BaGe₃Pt (space group Fmm2, orthorhombic) was studied in DFT-HSE06, where its calculated bandgap energy equals 0.00 eV.